Computed values

Mn3Ni3Sn2 (space group P4mm, No. 99)
functional: LDA (VWN)
mean density of states in a window of roughly ±0.2 eV centred on E_F: 0.775 states/eV per atom
spin polarization near the Fermi level: -2.46 %
maximum spin magnetic moment on a single atom: 2.643 μB